We ran RPBE//rev-vdW-DF2 on the elementary step HCOO* + * → HCO* + O* on Mo(321) (remark: not checked against measurements) and found that its reaction energy (each species adsorbed separately) is -0.81 eV.